Computed values

Within rev-vdW-DF2, the reaction 13/3 Al(CH3CH(CH2)CH3)3(g) + [RuCl2(CO)3]2(g) → Ru2Al3(s) + 4/3 AlCl3(g) + 13 CH3C(CH2)CH3(g) + 6 CO(g) + 13/2 H2(g) (remark: this method missed its lab check, putting depositions too far uphill) is found to have an electronic energy of reaction of 7.97 eV, a Gibbs reaction energy at 200 °C, all gases at 1 bar each of -9.35 eV, a Gibbs reaction energy at 300 °C, all gases at 1 bar each of -12.48 eV and a Gibbs reaction energy at 400 °C, all gases at 1 bar each of -15.60 eV.

Within optB88-vdW//rev-vdW-DF2, the reaction Ir(hfac)(CO)2(g) + BH3(g) → Ir(s) + BH2OC(CF3)(CHC(CF3)(O))(g) + 2 CO(g) + 1/2 H2(g) (hfac: hexafluoroacetylacetonate) (remark: this method missed its lab check, putting depositions too far uphill) is found to have an electronic energy of reaction of -0.37 eV, a Gibbs reaction energy at 200 °C, all gases at 1 bar each of -1.42 eV, a Gibbs reaction energy at 300 °C, all gases at 1 bar each of -1.62 eV and a Gibbs reaction energy at 400 °C, all gases at 1 bar each of -1.82 eV.

Within rev-vdW-DF2, the formation of solid rhodium from Rh(CH2CHCH2)(CO)2(g) and 4 O2(g) with release of 5 CO2(g) and 5/2 H2(g) (remark: this method missed its lab check, putting depositions too far uphill) is found to have an electronic energy of reaction of -17.16 eV, a Gibbs reaction energy at 200 °C, all gases at 1 bar each of -18.48 eV, a Gibbs reaction energy at 300 °C, all gases at 1 bar each of -18.69 eV and a Gibbs reaction energy at 400 °C, all gases at 1 bar each of -18.91 eV.

the reaction Ni(EtCp)2(g) + 5/3 (CH3)2NNH2(g) → Ni(s) + 7 C2H4(g) + 10/3 HCN(g) was studied in optB88-vdW//rev-vdW-DF2 (remark: this method missed its lab check, putting depositions too far uphill), where its electronic energy of reaction equals 5.85 eV, its Gibbs reaction energy at 200 °C, all gases at 1 bar each equals -0.89 eV, its Gibbs reaction energy at 300 °C, all gases at 1 bar each equals -2.13 eV and its Gibbs reaction energy at 400 °C, all gases at 1 bar each equals -3.36 eV.

the reaction ZrCp2Cl2(g) + Si3H8(g) → ZrSi2(s) + 2 CpH(g) + SiCl2(g) + 3 H2(g) was studied in rev-vdW-DF2 (remark: this method missed its lab check, putting depositions too far uphill), where its electronic energy of reaction equals 2.66 eV, its Gibbs reaction energy at 200 °C, all gases at 1 bar each equals 0.17 eV, its Gibbs reaction energy at 300 °C, all gases at 1 bar each equals -0.32 eV and its Gibbs reaction energy at 400 °C, all gases at 1 bar each equals -0.80 eV.

Within optB88-vdW//rev-vdW-DF2, the reaction Ti(CH3)2Cp2(g) + 3/2 SiH3Cl(g) → TiSi(s) + 16/7 CpH(g) + 1/2 SiHCl3(g) + 2 H2(g) + 4/7 CH4(g) (remark: this method missed its lab check, putting depositions too far uphill) is found to have an electronic energy of reaction of 0.72 eV, a Gibbs reaction energy at 200 °C, all gases at 1 bar each of -1.15 eV, a Gibbs reaction energy at 300 °C, all gases at 1 bar each of -1.51 eV and a Gibbs reaction energy at 400 °C, all gases at 1 bar each of -1.86 eV.

the reaction MoH2Cp2(g) + 4 SiHCl3(g) → MoSi2(s) + 2 SiCl4(g) + 5 C2H2(g) + H2(g) + 4 HCl(g) was studied in optB88-vdW//rev-vdW-DF2 (remark: this method missed its lab check, putting depositions too far uphill), where its electronic energy of reaction equals 12.46 eV, its Gibbs reaction energy at 200 °C, all gases at 1 bar each equals 6.99 eV, its Gibbs reaction energy at 300 °C, all gases at 1 bar each equals 5.97 eV and its Gibbs reaction energy at 400 °C, all gases at 1 bar each equals 4.94 eV.

the reaction 1/2 [Cu(Me-amd)]2(g) + 5/2 H2O2(g) → Cu(s) + CH3NC(CH3)NCO(g) + 4 H2O(g) (Me-amd: N,N'-dimethylacetamidinate) was studied in rev-vdW-DF2 (remark: this method missed its lab check, putting depositions too far uphill), where its electronic energy of reaction equals -7.28 eV, its Gibbs reaction energy at 200 °C, all gases at 1 bar each equals -8.88 eV, its Gibbs reaction energy at 300 °C, all gases at 1 bar each equals -9.19 eV and its Gibbs reaction energy at 400 °C, all gases at 1 bar each equals -9.50 eV.

the reaction Ni(EtCp)2(g) + 2 SiH2Cl2(g) → NiSi2(s) + 2 cyclo[C(CHCH3)CHCHCHCH](g) + H2(g) + 4 HCl(g) was studied in r2SCAN+rVV10//rev-vdW-DF2 (remark: this method missed its lab check, putting depositions too far uphill), where its electronic energy of reaction equals 3.96 eV, its Gibbs reaction energy at 200 °C, all gases at 1 bar each equals 1.10 eV, its Gibbs reaction energy at 300 °C, all gases at 1 bar each equals 0.58 eV and its Gibbs reaction energy at 400 °C, all gases at 1 bar each equals 0.06 eV.

Within r2SCAN+rVV10//rev-vdW-DF2, the deposition of ScSi(s) from ScBr3(g) and 5/6 Si3H8(g), releasing 3/2 SiBr2(g) and 10/3 H2(g) (remark: this method missed its lab check, putting depositions too far uphill) is found to have an electronic energy of reaction of 2.60 eV, a Gibbs reaction energy at 200 °C, all gases at 1 bar each of 0.95 eV, a Gibbs reaction energy at 300 °C, all gases at 1 bar each of 0.65 eV and a Gibbs reaction energy at 400 °C, all gases at 1 bar each of 0.35 eV.

Within r2SCAN+rVV10//rev-vdW-DF2, the reaction Ru(C6H6)(tmm)(g) + 10 HCHO(g) → Ru(s) + 5 C2H2(g) + 10 CO(g) + 11 H2(g) (tmm: trimethylenemethane) (remark: this method missed its lab check, putting depositions too far uphill) is found to have an electronic energy of reaction of 15.53 eV, a Gibbs reaction energy at 200 °C, all gases at 1 bar each of 3.30 eV, a Gibbs reaction energy at 300 °C, all gases at 1 bar each of 1.24 eV and a Gibbs reaction energy at 400 °C, all gases at 1 bar each of -0.84 eV.

the reaction Ti(N(CH3)2)3Cp(g) + [AlI3]2(g) + 3 H2(g) → TiAl(s) + AlCp(g) + 3/2 HN(CH3)2(g) + 3/2 CH3NCH2(g) + 6 HI(g) was studied in RPBE//rev-vdW-DF2 (remark: this method missed its lab check, putting depositions too far uphill), where its electronic energy of reaction equals 8.85 eV, its Gibbs reaction energy at 200 °C, all gases at 1 bar each equals 4.74 eV, its Gibbs reaction energy at 300 °C, all gases at 1 bar each equals 3.96 eV and its Gibbs reaction energy at 400 °C, all gases at 1 bar each equals 3.20 eV.